Computed values

When a shorted capacitor of tetragonal (P4mm) BaTiO3 (001) between Rh(001) electrodes (17 cation planes thick, ending in TiO2, fcc Rh strained to fit the film, abrupt single-domain model, planes counted from the interface that the polarization points away from) is calculated with r2SCAN+rVV10 (remark: not checked against measurements), the out-of-plane polar cation–anion displacement in cation layer 13 is 0.10 angstrom, the out-of-plane polar cation–anion displacement in cation layer 14 is 0.08 angstrom, the out-of-plane polar cation–anion displacement in cation layer 15 is 0.09 angstrom, the out-of-plane polar cation–anion displacement in cation layer 16 is 0.06 angstrom and the out-of-plane polar cation–anion displacement in cation layer 17 is 0.10 angstrom.
When gaseous Se(SH) (name: (sulfanyl)selenium) is calculated with ωB97M-V//ωB97X-D3(BJ), the ΔE for anion relaxation from the neutral equilibrium structure is -0.13 eV.
When an O atom (of a hydroxyl; neighbours Ga at 1.85 Å (which has 4 O), Zn at 2.04 Å (3 O); H at 0.984 Å; 0.98 Å from the defect) at interstitial H (charge -1; as a hydroxyl; nearest metals Ga at 2.3 Å, Zn at 2.6 Å, Ga at 2.7 Å, Ga at 3.0 Å and In at 3.6 Å) in reduced-density amorphous InGaZnO4 (ρ = 5.24 g cm⁻³) is calculated with r2SCAN ΔSCF (remark: a learned potential made the glass; metals trap two of the electrons, and in HSE06 such forms are almost never as stable as charge +1; without the cell's charged background, about 0.2 eV higher per unit of positive charge), the O 1s core-level shift (CLS) from the mean O binding energy in the pristine film is 1.52 eV.
We ran B2GP-PLYP-D3(BJ)//ωB97X-D3(BJ) on the reaction SiOCl(g) + e⁻ → SiO⁺(g) + Cl(g) + 2e⁻ (remark: not checked against measurements) and found that its minimum energy thermochemically required for the reaction at 0 K is 13.44 eV.
When the reaction Hf(MeCp)2Me(OMe) → C14H19HfO* + H* (by C-H scission; Hf(MeCp)2Me(OMe) = methoxo(methyl)bis(methylcyclopentadienyl)hafnium) at a full inhibitor layer of trimethoxy(propyl)silane (bound by Si(nPr)(OMe)3 → SiC6H15O3* + ½ H2; 1.9 per nm²) on pristine Ru(0001) (1.57 nm² cell, gas at 10 Pa) is calculated with transition-state theory on rev-vdW-DF2//r2SCAN+rVV10 (remark: not checked against measurements; with estimated vibrations), the Arrhenius activation energy of the reaction from the adsorbed state at 250 °C is 2.01 eV, the lg(k/s⁻¹) for the reaction starting from the adsorbed state, 250 °C is -8.9 and the log10 of the probability of reaction per gas-surface collision at 250 °C is -22.3.
We ran a collision-limit estimate on ωB97M(2)//PBE0-D3(BJ) with Lindemann falloff on the gas-phase reaction Ru(C2H5)Cp(CO)2 → RuCp(CO)2 + C2H5 (remark: not checked against measurements) and found that its log10 of the upper-bound first-order rate constant (s⁻¹) at 300 °C under 100 Pa of N2 is -1.4.
We ran DFT-HSE06 on Ge on W's site in 2H-WSe2 (P63/mmc) and found that its (−1/−2) thermodynamic transition level above the valence band edge is 0.92 eV and its (−1/−2) thermodynamic transition level below the conduction band edge is 0.59 eV.
When the reaction [C2H5O]* + MoO2Cl2 → Cl* + [C2H5O]MoO2Cl at a full inhibitor layer of ethanol (bound by EtOH + OH* → C2H5O* + H2O; 5.4 per nm²) on OH-terminated amorphous Al2O3 (7.2 OH nm⁻²) (1.11 nm² cell) is calculated with rev-vdW-DF2//r2SCAN+rVV10 (remark: not checked against measurements; one patch of a glass that a learned potential made; the slab has a lower form), the energy of the adsorbed products relative to the separated reactants is -0.66 eV.
When the gas-phase dissociation ZnMeI → ZnI + CH3 is calculated with ωB97M-V//ωB97X-D3(BJ) (remark: not checked against measurements), the ΔE_diss(0 K) is 3.09 eV.
When an O atom (bonded to 1 In, 1 Ga and 2 Zn; 2.61 Å from the defect) at an O vacancy holding one H (charge -1; as H on metal; the missing O was bonded to 2 In and 2 Zn; nearest metals Zn at 1.9 Å, In at 2.1 Å, In at 2.1 Å, Zn at 2.5 Å and In at 3.2 Å) in amorphous mixed oxide of indium, gallium and zinc in the atomic proportions 5:1:6 is calculated with DFT-r2SCAN (remark: such values missed their lab check; a learned potential made the glass; it may ionize in a larger cell; metals trap two of the electrons, and in HSE06 such forms are almost never as stable as charge +1), the ¹⁷O QCC (C_Q) is 2.10 MHz and the η (EFG) is 0.79.
We ran r2SCAN+rVV10 on SF4 adsorbed on fluorinated monoclinic HfO2(-111), with 18.3 F per nm² (coverage 0.76 per nm², reacted: split into SF3 (unbound) and F (on Hf), 1 S-F bond opened) (remark: not checked against measurements; the surface is metastable, as it has a lower form; other products may be lower) and found that its reactive chemisorption energy, gas-phase reference (negative = exothermic) is -1.06 eV.
When S in place of an interfacial Al atom in the RuAl(110)/Ti(0001) coincidence cell (one solute atom per 1.26 nm², matched at 10:18 surface cells, rotated by 5.3°, Ti strained by -2.2% and -4.2%) is calculated with RPBE (remark: the same calculation in r2SCAN missed its lab check; an idealized interface, with no sites tried inside the Ti; the conductor would break within itself first), the Rice-Wang change in work of separation per solute atom, solute on the RuAl fracture surface (negative if embrittling) is -0.94 eV.
When an O atom (bonded to 1 Ga and 3 Zn; 3.06 Å from the defect) at an O vacancy (charge +2; the missing O was bonded to 4 Zn; nearest metals Zn at 2.1 Å, Zn at 2.3 Å, Zn at 2.3 Å, Zn at 2.4 Å and Zn at 2.9 Å) in amorphous Ga-Zn oxide (Ga:Zn = 1:5) is calculated with LAK on r2SCAN geometries (remark: such values missed their lab check; a learned potential made the glass), the ¹⁷O QCC (C_Q) is 3.57 MHz.
We ran r2SCAN-D4//ωB97X-D3(BJ) on the HfCl2⁻ + Br dissociation channel of electron attachment to an isolated HfCl2Br molecule (remark: not checked against measurements) and found that its minimum energy thermochemically required for the reaction at 0 K is 3.51 eV.
We ran r2SCAN+rVV10 on (Al, F)-codoped HfO2 in the antipolar Pbca structure (3.12% cation and 1.56% anion substitution, respectively) (stress-free, one quasi-random Hf31AlO63F cell) and found that its average Bader charge of Al is 2.60 e, its average Bader charge of Hf is 2.73 e, its average Bader charge of O is -1.37 e and its average Bader charge of F is -0.83 e.
We ran r2SCAN-D4//ωB97X-D3(BJ) on the gas-phase ion-pair formation e⁻ + TaCl4(NMe2) → TaCl4⁺ + NMe2⁻ + e⁻ (remark: not checked against measurements) and found that its minimum energy thermochemically required for the reaction at 0 K is 9.76 eV.
When one He atom in amorphous TiO2 (at one cell's lowest site, centred 2.35 Å from the nearest atom of the undisturbed glass, closest contact He to O 2.41 Å) is calculated with PBE0-D3(BJ) on r2SCAN+rVV10 geometries (remark: not checked against measurements; a learned potential made the glass), the solution energy (relative to the free gas, negative if bound) is 0.14 eV.
When the aqueous equilibrium [Hf(OH)4(H2O)2] + C3H7NO2 ⇌ [Hf(C3H6NO2)(OH)3(H2O)] + 2 H2O (ligand, in any protonation state: β-alaninate) is calculated with ωB97M-V/SMD//B3LYP-D4 with 12 explicit outer waters plus a DLPNO-CCSD(T) correction found without them (remark: not checked against measurements, and ωB97M-V/SMD's mean absolute error on binding constants is 1.8 log units), the logarithm of the equilibrium constant (log_10 K) at 25 °C is 2.2.
When the removal of one fluorine atom from an isolated NbFCl4 molecule to leave NbCl4 is calculated with r2SCAN-D4//ωB97X-D3(BJ) (remark: not checked against measurements), the ΔE_diss(0 K) is 4.76 eV.
We ran DFT-r2SCAN on an O atom (neighbours Ga at 1.83 Å (which has 4 O), Ga at 1.96 Å (4 O), Ga at 2.00 Å (5 O); 2.84 Å from the defect) at an O vacancy (charge +1; the missing O was bonded to 1 In and 2 Ga; nearest metals Ga at 1.9 Å, In at 2.6 Å, Ga at 2.8 Å, In at 3.2 Å and Ga at 3.5 Å) in amorphous mixed oxide of indium, gallium and zinc in the atomic proportions 2:3:1 (remark: a learned potential made the glass; it may ionize in a larger cell; this form is never the stable one in HSE06) and found that its s contribution to the local spin moment in the PAW sphere is 0.009 electrons and its atomic p spin population (PAW sphere) is 0.034 electrons.
We ran HSE06-D3(BJ)//r2SCAN+rVV10 on the reaction HfCl2* + F* + HCl(g) → HfCl3* + HF(g) at a top Hf atom (originally bonded to 6 F) on HfF4(100) (1.52 nm² cell) (remark: not checked against measurements; a state may be metastable) and found that its reaction energy of the ligand's uptake is 0.49 eV.
When one N atom replacing one O atom in amorphous In-Ga-Zn oxide (In:Ga:Zn atomic ratio 1:4:1) (at an O site originally bonded to Ga at 1.85 Å, Ga at 1.90 Å, Ga at 2.13 Å, Zn at 2.20 Å) is calculated with DFT-r2SCAN (remark: a learned potential made the glass; not checked against measurements, and a related check on crystals missed; a single hole may be bound too weakly; one site in one model), the (0/−1) thermodynamic transition level below the conduction band edge is 0.78 eV and the (0/−1) thermodynamic transition level above the valence band edge is 0.90 eV.
We ran ωB97M-V/C-PCM//B3LYP-D4 on Ge–Ge scission by HF in aqueous media (germanium modeled as the GeH2(OH)–GeH3 cluster) (3 further explicit waters, etchant at 1 mol/L, associative path) (remark: this method missed its lab check; no saddle was found, so a constrained structure stands in for it; in ωB97M-V/SMD it lies below a neighboring minimum, so is no barrier from that side) and found that its ΔG_TS2 (Ge-Ge breaking, T = 25 °C, relative to the free reactants) is 152.7 kJ/mol.
We ran r2SCAN ΔSCF on r2SCAN+rVV10 geometries on an F atom (bonded to Mo, and to Al of the surface; F-Mo 2.21 Å, F-surface Al 1.78 Å; one of 2 alike) of intact adsorbed MoF6 on clean NiAl(110) (coverage 1.08 per nm²) (remark: not checked against measurements; partly dissociated, with a bond stretched by over 18%) and found that its F 1s binding energy shift relative to F bonded to Mo in gas-phase MoF6 (work function of the adsorbate-free surface added) is -3.74 eV, its F 1s initial-state shift vs. Mo-bound F in MoF6(g), adsorbate-free surface work function added is -1.58 eV and its final-state term of ΔBE(F 1s) vs. F bonded to Mo in gas-phase MoF6, after adding the work function Φ of the adsorbate-free surface is -2.16 eV.